First-principles data

Compound, Symmetry, Case, Method, Result
Cu5 Nb1, Cmmm, -, PBEsol, density of states within about 0.2 eV of the Fermi level 0.400 states/eV per atom
2H-niobium diselenide, P6₃/mmc, under biaxial strain of +4.5% in the (0001) plane, HSE06+D3(BJ), "density of states within about 0.2 eV of the Fermi level 0.843 states/eV per atom; energy relative to the unstrained cell 53.59 meV/atom; mean in-plane stress, positive in tension 8.473 GPa"
Ag1 La1, Cmcm, -, BEEF-vdW, density of states within about 0.2 eV of the Fermi level 1.173 states/eV per atom; mean Fermi velocity 2.332 10⁵ m/s
C1 Ge2 Nb1 Pb2, I4̄m2, -, HSE06, density of states within about 0.2 eV of the Fermi level 0.403 states/eV per atom